Within WC, the (11-20) face of CdTe2Zn (space group P3m1) (8.8 Å slab) (remark: doubtful: it includes the strain energy of another functional's geometry) is found to have a surface energy σ of 0.22 J m⁻².
Within LDA, the (0001) surface of SnGe (space group R-3m) (14.1 Å film, hydrogen-capped) (remark: doubtful) is found to have an electronic density of states near the Fermi level (within about 0.2 eV) of 0.025 states/eV per atom.
A neutral Cu-site vacancy in CuIn2O4 (space group Fd-3m) (28-atom supercell, referenced to the pure elements) was studied in LDA (remark: doubtful: it includes the strain energy of another functional's geometry), where its E_f equals 3.53 eV.
Ta3Si5Ge (space group C2) was studied in PBE, where its electronic density of states near the Fermi level (within about 0.4 eV) equals 0.297 states/eV per atom.
Within PBEsol, Ba3HfNb2O9 (space group P4/mmm) is found to have an electronic density of states near the Fermi level (within about 0.4 eV) of 0.173 states/eV per atom.
Within r²SCAN, Ni2Pd (space group I4/mmm) is found to have an electronic density of states near the Fermi level (within about 0.4 eV) of 1.159 states/eV per atom, a spin polarization ratio near the Fermi energy of -71.87 % and a largest local spin magnetic moment μ_spin of 0.820 Bohr magnetons.
S3SeZn4 (space group Cm) was studied in r²SCAN+rVV10, where its calculated smallest direct gap equals 2.170 eV.
AlAsMn2 (space group P2_1) was studied in PBE, where its net magnetization equals 0.98 μ_B/atom.
TiNiGe2 (space group Pmn21) was studied in r²SCAN, where its electronic density of states near the Fermi level (within about 0.2 eV) equals 0.443 states/eV per atom.
Within LDA, the (0001) face of AgTi3 (space group P6_3/mmc) (9.6 Å slab) is found to have a vacuum work function of 4.48 eV.
The (11-20) face of AlAsInP (space group R3m) (4.1 Å slab) was studied in PBE, where its ionisation energy equals 5.68 eV.
Within HSE06@PBE, the (11-20) face of AlGaN2 (space group P3m1) (9.4 Å slab) is found to have a calculated band-gap energy of 3.62 eV.